We ran PBEsol on ZrTi3Re8 (#156) (under +6.75% shear between [11-20] and [1-100]) and found that its calculated electronic band gap is 0.00 eV.